DFT results

When a surface O atom (bonded to Si, and to Si of the adsorbate; 0.1 Å above the adsorbate-free surface's top heavy atom) beside the adsorbed product of the step O-SiMe2(NMe2)* + H2O → O-SiMe(NMe2)(OH)* + CH4 (earlier: SiMe2(NMe2)2 binds at O-H and loses NMe2 as HNMe2) on α-cristobalite SiO₂(101) surface with 4.9 single silanol groups per nm² (adsorbate coverage of 0.61 per nm²) is calculated with HSE06 ΔSCF on r2SCAN+rVV10 geometries (remark: its lab check passed, but had no case like this; the product may have lower forms), the oxygen 1s ionisation energy referred to the adsorbate-free surface's vacuum level after calibration against a single measured line is 537.75 eV and the O 1s relative binding energy (substrate line set to zero) is -0.21 eV. We ran PBEsol ΔSCF on r2SCAN+rVV10 geometries on an O atom (in a molecule with no bond to the surface; bonded to H and C; accepting 2 H bonds from O, donating an H bond to O) of intact adsorbed EtOH on hydroxylated α-Al2O3(0001), with 15.3 bridging OH per nm² (coverage 0.73 per nm²) and found that its oxygen 1s ionisation energy referred to the adsorbate-free surface's vacuum level after calibration against a single measured line is 536.80 eV and its O 1s relative binding energy (substrate line set to zero) is 2.46 eV. We ran r2SCAN ΔSCF on r2SCAN+rVV10 geometries on an O atom (bonded to C, and to Hf of the surface) of intact adsorbed tBuCOOH on amorphous HfO₂ surface with OH at an areal density of 6.7 nm⁻² (adsorbate coverage of 0.84 per nm²) (remark: its lab check passed, but had no case like this; one small patch, and a learned potential made the glass; at best metastable, as a reacted form is lower) and found that its oxygen 1s ionisation energy referred to the adsorbate-free surface's vacuum level after calibration against a single measured line is 537.09 eV, its O 1s relative binding energy (substrate line set to zero) is 2.74 eV, its ΔBE_initial(O 1s) vs. substrate peak is 1.59 eV and its final-state component of the O 1s CLS (referenced to the substrate line) is 1.15 eV.